DFT results

tantalum oxide (Ta$_{2}$O$_{5}$) (space group Pmmn); PBEsol (remark: doubtful); average nearest-neighbor distance 1.914 Å; d$_{min}$(Ta–first shell) 1.881 Å
ZnSnN2 (space group R3m), on the lattice of ZnGeN2; PBEsol; average nearest-neighbor distance 1.932 Å; average distance from the Sn site to its 4 nearest neighbors 2.001 Å
indium gallium nitride (In$_{5}$GaN$_{6}$) (space group Pmm2), +4.5% biaxial strain in the (001) plane, other dimensions held; PBE; average nearest-neighbor distance 2.172 Å; d$_{min}$(N–first shell) 2.032 Å; maximum distance from N to its first-shell neighbors 2.271 Å
Sn6SSe2Te3 (space group C2/m), on the lattice of Ge6SSe2Te3; PBE; average nearest-neighbor distance 2.832 Å; average distance from the Sn site to its 6 nearest neighbors 2.903 Å
molybdenum sulfide (MoS$_{2}$), sheet, +4% biaxial strain in its plane; PBEsol; average nearest-neighbor distance 2.421 Å; thickness between the outermost atoms 3.038 Å; d$_{min}$(Mo–first shell) 2.421 Å; maximum distance from Mo to its first-shell neighbors 2.421 Å
scandium lutetium aluminum oxide (Sc$_{2}$LuAlO$_{6}$) (space group R3), on the lattice of Sc2LaAlO6; PBE; average nearest-neighbor distance 2.056 Å; average distance from the Lu site to its 3 nearest neighbors 2.175 Å
molybdenum tin selenide (Mo$_{3}$SnSe$_{8}$) (space group Pmm2), on the lattice of Mo3SnS8; rev-vdW-DF2; average nearest-neighbor distance 2.534 Å; average distance from the Se site to its 3 nearest neighbors 2.563 Å
manganese selenide (MnSe) (space group R$\bar{3}$m), on the lattice of MnS; PBEsol; average nearest-neighbor distance 2.517 Å; average distance from the Se site to its 6 nearest neighbors 2.517 Å
Pt4GeSi3 (space group Pm), +2.4% biaxial strain in the (100) plane, other dimensions held; PBE; average nearest-neighbor distance 2.452 Å; d$_{min}$(Pt–first shell) 2.409 Å; maximum distance from Pt to its first-shell neighbors 3.140 Å
HfPtS2Se2 (space group Pm), +3% shear strain between [010] and [100]; PBE+D3(BJ); average nearest-neighbor distance 2.477 Å; d$_{min}$(S–first shell) 2.412 Å; maximum distance from S to its first-shell neighbors 2.580 Å
CdZnSSe (space group Amm2), on the lattice of PbZnSSe; rev-vdW-DF2; average nearest-neighbor distance 2.668 Å; average distance from the Cd site to its 6 nearest neighbors 2.916 Å
zinc selenide (ZnSe) (space group P6$_{3}$mc), on the lattice of ZnS; PBE; average nearest-neighbor distance 2.358 Å; average distance from the Se site to its 4 nearest neighbors 2.359 Å
HfZrTi2Si4 (space group Pm), +3.6% biaxial strain in the (001) plane, other dimensions held; PBEsol; average nearest-neighbor distance 2.596 Å; d$_{min}$(Hf–first shell) 2.713 Å; maximum distance from Hf to its first-shell neighbors 2.856 Å
Sn$_{3}$SSe$_{2}$ (space group P$\bar{3}$m1), on the lattice of Pb3SSe2; PBEsol; average nearest-neighbor distance 3.004 Å; average distance from the Sn site to its 6 nearest neighbors 3.018 Å
Ta3Nb4C7 (space group C2/m), on the lattice of Ta3Nb4N7; PBEsol; average nearest-neighbor distance 2.175 Å; average distance from the C site to its 6 nearest neighbors 2.191 Å
Cu$_{3}$TaAs$_{2}$I$_{2}$ (space group Cmm2), +1.5% biaxial strain in the (010) plane, other dimensions held; PBEsol; average nearest-neighbor distance 2.463 Å; d$_{min}$(Cu–first shell) 2.390 Å
VTe2, sheet, on the lattice of WTe2; PBE; average nearest-neighbor distance 2.709 Å; thickness between the outermost atoms 3.533 Å; average distance from the V site to its 6 nearest neighbors 2.709 Å
intermetallic CoRu$_{3}$ (space group R$\bar{3}$m), on the lattice of CoCu3; PBE; average nearest-neighbor distance 2.507 Å; average distance from the Ru site to its 12 nearest neighbors 2.552 Å
cubic ZrN, -2.4% uniaxial strain along [001], other dimensions held; PBE; average nearest-neighbor distance 2.242 Å; d$_{min}$(N–first shell) 2.242 Å; maximum distance from N to its first-shell neighbors 2.297 Å
SnSe, sheet, +3% biaxial strain in its plane; PBEsol; average nearest-neighbor distance 2.683 Å; thickness between the outermost atoms 2.684 Å; d$_{min}$(Se–first shell) 2.683 Å; maximum distance from Se to its first-shell neighbors 3.261 Å
titanium palladium aluminum bromide (Ti$_{2}$Pd$_{3}$AlBr$_{2}$) (space group I$\bar{4}$m2), on the lattice of Ti2Pd3AlI2; PBE+D3(BJ); average nearest-neighbor distance 2.682 Å; average distance from the Br site to its 4 nearest neighbors 2.817 Å
Au3Cu3Bi2 (space group Amm2), on the lattice of Au3Cu3Sn2; LDA; average nearest-neighbor distance 2.603 Å; average distance from the Bi site to its 12 nearest neighbors 2.906 Å
cobalt nickel silicide (Co$_{3}$NiSi$_{4}$) (space group R3), -3% biaxial strain in the (0001) plane, other dimensions held; PBEsol; average nearest-neighbor distance 2.258 Å; d$_{min}$(Si–first shell) 2.247 Å; maximum distance from Si to its first-shell neighbors 2.716 Å
CdGeS3 (space group R3m), on the lattice of ZnGeS3; PBE+D3(BJ); average nearest-neighbor distance 2.481 Å; average distance from the Cd site to its 3 nearest neighbors 2.504 Å
Ge$_{3}$SiO$_{8}$ (space group Immm), -3.6% uniaxial strain along [100], other dimensions held; PBE; average nearest-neighbor distance 1.814 Å; d$_{min}$(Si–first shell) 1.763 Å; maximum distance from Si to its first-shell neighbors 1.878 Å
WMoS3Se (space group P3m1), +2% biaxial strain in the (0001) plane, other dimensions held; PBE+D3(BJ); average nearest-neighbor distance 2.449 Å; d$_{min}$(W–first shell) 2.428 Å; maximum distance from W to its first-shell neighbors 2.428 Å
Ta3VO10 (space group Pm), +2% biaxial strain in the (001) plane, other dimensions held; PBE; average nearest-neighbor distance 1.858 Å; d$_{min}$(V–first shell) 1.604 Å; maximum distance from V to its first-shell neighbors 1.772 Å
K2CoPdF6 (space group P4/mmm), on the lattice of K2CoNiF6; PBEsol; average nearest-neighbor distance 2.096 Å
cesium lithium gallium chloride (Cs$_{2}$LiGaCl$_{6}$) (space group R$\bar{3}$m), on the lattice of Cs2LiScCl6; PBEsol; average nearest-neighbor distance 2.648 Å; average distance from the Ga site to its 6 nearest neighbors 2.389 Å
intermetallic FePt$_{2}$Pd (space group P4/mmm), on the lattice of FePt2Ni; PBEsol; average nearest-neighbor distance 2.631 Å; average distance from the Pd site to its 12 nearest neighbors 2.652 Å
niobium tungsten vanadium sulfide (NbWVS$_{6}$), sheet; PBE; average nearest-neighbor distance 2.394 Å; thickness between the outermost atoms 3.165 Å; unit-cell parameter a 3.239 Å; cell parameter along the b axis 16.82 Å; average distance from the V site to its 6 nearest neighbors 2.374 Å
zirconium tin telluride (ZrSnTe$_{4}$), sheet; PBEsol; average nearest-neighbor distance 2.887 Å; thickness between the outermost atoms 3.569 Å; unit-cell parameter a 3.901 Å; cell parameter along the b axis 7.118 Å; average distance from the Te site to its 3 nearest neighbors 2.916 Å